Simulation summary

crystal; theory; remark; substitutional sulfur energy relative to the most stable sulfur state there [eV]; ΔE(S_Ru–V_Ru) vs. the lowest-energy S configuration there [eV]; relative energy of the S interstitial or interstitialcy, referenced to the most stable S state there [eV]
S diffusion along the (10-12)[1-210] symmetric tilt grain boundary in hcp Ru; r2SCAN meta-GGA; this method missed its lab check; 0.00; 0.77; 0.63